Simulation summary

PBEsol+D3(BJ) predicts that a sheet of PbCdBr2I2 (C2/m) (2 layers) has an ionization energy of 6.28 eV. HSE gives a neutral silicon monovacancy (site 2 of 2) in rhombohedral C$_5$Si$_2$TiW$_2$ (No. 160) (40-atom cell) a D(E) averaged from about 0.4 eV below to about 0.4 eV above E$_F$ of 0.238 states/eV per atom. r²SCAN predicts that cubic antiperovskite BiNSr$_3$ has a longitudinal wave velocity of the polycrystalline aggregate of 4.240 km/s, an aggregate shear-wave velocity V$_S$ of 2.671 km/s and a Debye temperature from elastic constants of 286.1 K. r²SCAN gives neutral interstitial cesium in tetragonal CsF$_3$Sr (No. 127) (30-atom cell) (remark: doubtful: the moment doesn't fit the electron count, so bands are partly filled on this k-mesh) a net magnetic moment of the simulation cell (spin only) of 0.889 μB and a maximum site-projected spin moment of 0.114 μB. r²SCAN gives neutral interstitial potassium in tetragonal CsKNa$_2$Te$_2$ (No. 99) (24-atom cell) a maximum atomic displacement in the host lattice of 0.505 angstrom. N12 predicts that a (110) slab of CoIr$_2$Zn (about 8 Å thick) has an E$_{vac}$ − E$_F$ of 4.74 eV. r²SCAN predicts that a neutral Nb vacancy in TiNbNi2Si4 (P4mm) (32-atom cell) has an average outward breathing displacement of the defect's nearest neighbours of -0.046 angstrom and a maximum atomic displacement in the host lattice of 0.090 angstrom. MS0 predicts that tetragonal CuHfTi (1 1 0) (No. 129) (10.8 Å film) has a D(E) averaged from about 0.2 eV below to about 0.2 eV above E$_F$ of 1.009 states/eV per atom. HSE predicts that Ti3Ru (Immm) (remark: doubtful: it includes the strain energy of another functional's geometry) has an E$_f$ of -0.49 eV per atom. GGA-PBEsol gives neutral antimony on the indium site (site 2 of 3) in triclinic Al$_2$In$_5$Sb$_7$ (No. 1) (42-atom cell, from the pure elements) (remark: doubtful) a formation energy E$_f$ of 1.25 eV. HSE gives a palladium dopant on a copper site (site 2 of 2) in hexagonal CuSr (No. 194) (1 in 16) a D(E) averaged from about 0.4 eV below to about 0.4 eV above E$_F$ of 0.474 states/eV per atom. HSE gives B19 MoRh (1 0 0) (No. 51) (6.6 Å film) (remark: doubtful: it includes the strain energy of another functional's geometry) a surface energy per unit area of 2.74 J/m². r²SCAN predicts that an antimony dopant on a tellurium site in rhombohedral AgBiTe$_2$ (No. 166) (1 in 14) has a D(E) averaged from about 0.4 eV below to about 0.4 eV above E$_F$ of 0.281 states/eV per atom. WC predicts that a sulfur dopant on an arsenic site in orthorhombic AlAsIn$_3$Sb$_3$ (No. 38) (1 in 4) (remark: doubtful: it includes the strain energy of another functional's geometry) has a substitution energy E$_{sub}$ of -0.25 eV. optB88-vdW predicts that the (010) surface of RhCu5Al6 (Cmmm) (12.6 Å film) (remark: doubtful: it includes the strain energy of another functional's geometry) has a surface energy per unit area of 0.98 J/m². HSE predicts that rhombohedral As$_3$GaIn$_4$Sb$_2$ (11$\bar{2}$0) (No. 160) (6.6 Å film) has an electron affinity χ of 4.30 eV.